First-principles data

Q: What does PBE give for WSSe (P3m1) (remark: doubtful: it includes the strain energy of another functional's geometry)?
A: The formation energy is -0.68 eV/atom.

Q: What does MACE-MPA-0 (machine-learned potential) give for GaAlN2 (F-43m)?
A: The formation energy is -0.99 eV/atom.

Task: estimate the PET-OMAD-S (machine-learned potential) result for niobium zirconium nitride (NbZr2N3) (P-3m1).
Answer: formation energy -1.71 eV/atom

Q: What does PBEsol+D3 give for ordered CdIn0.5Al1.5O4 (Cm) (remark: doubtful: it includes the strain energy of another functional's geometry)?
A: The formation energy is -2.18 eV/atom.

Task: estimate the PBE result for titanium oxide (TiO2) (P3_121).
Answer: formation energy -3.03 eV/atom
Measurements on TiO2 (phase not stated) find a formation enthalpy of -944.7 kJ/mol, or -3.264 eV/atom (298 K).

Task: estimate the r2SCAN result for tungsten tantalum silicide (W2TaSi3) (Cm).
Answer: formation energy -0.23 eV/atom

Task: estimate the PBEsol result for Sc2TeO6 (R-3).
Answer: formation energy -2.46 eV/atom

Q: What does MACE-MPA-0 (machine-learned potential) give for SrPbHf2S6 (Amm2)?
A: The formation energy is -1.41 eV/atom.

Q: What does PET-OMat-S (machine-learned potential) give for NiPtCu6 (Fm-3m)?
A: The formation energy is -0.06 eV/atom.

Task: estimate the MACE-MPA-0 (machine-learned potential) result for Sr2TiMnTe6 (P-3m1).
Answer: formation energy -0.85 eV/atom

Task: estimate the PBE result for Nb7Co6 intermetallic (R-3m).
Answer: formation energy -0.20 eV/atom

Task: estimate the PET-OMat-S (machine-learned potential) result for Pb6Se5Te (P-6m2).
Answer: formation energy -0.46 eV/atom